Calculated properties

Task: estimate the DFT (r2SCAN) result for Sr on C's site in C [Fd-3m] (charge +1, 3 unpaired electrons).
Answer: distance from Sr to C (the 3 nearest C) 2.04 Å, stretching force constant between Sr and C (the 3 nearest C) 20.1 eV/Å², distance from Sr to C (the 4th nearest C) 2.06 Å and stretching force constant between Sr and C (the 4th nearest C) 23.2 eV/Å²